First-principles data

Crystal, Symmetry, Functional, ΔE_mix vs. I-4 Cu2ZnGeTe4 and I-4 Cu2ZnGeSe4 [meV atom⁻¹]
Cu2ZnGeTe3Se, P1, DFT-HSE06, 10.49